First-principles data

Compound, Symmetry, Method, ΔEf [eV atom⁻¹]
LaInAs, #109, DFT (r2SCAN), -0.9